Crystal; Functional; Magnitude of the transition state's imaginary frequency (rigid slab) [cm-1]; Net Bader charge on the adsorbate in the transition state [e]
Ta(HN(CH₃)₂)(NH)* → Ta(NH)* + HN(CH₃)₂* on the N-terminated ε-TaN(101̄1) surface; rev-vdW-DF2; 160; -0.21